Simulation summary

Compound  Space group  Functional  Remark  ΔE_f [eV atom⁻¹]
MgCdZn₂O₄  P-42m, #111  r2SCAN  -  -1.79
BaSrMg₄Ag₆  P6/mmm, #191  PET-OMat-S (machine-learned potential)  -  -0.23
YAgOS  R-3m, #166  r2SCAN  -  -2.20
Ca₂Au₃  P-3m1, #164  r2SCAN  -  -0.66
Ca₃Al₂GaSi₂TaO₁₄  C2, #5  r2SCAN  -  -3.17
La₂HfZrO₇  Cm, #8  r²SCAN+D3(BJ)-ATM  -  -3.68
TiSiC2  P63mc  MS-PBEl  -  -0.12
CsErTe₂  R-3m, #166  r2SCAN  not the ground state; doubtful: the cell isn't fully relaxed  -1.77
CaPdPtGa₂  I-4m2, #119  PBEsol  -  -0.78
MgLaAg₂  R-3m, #166  PBEsol  -  -0.27
MgGeBi2  I-42d  WC  doubtful: it includes the strain energy of another functional's geometry  0.09
SrLa₂Se₂F₄  I4/mmm, #139  r2SCAN  -  -3.64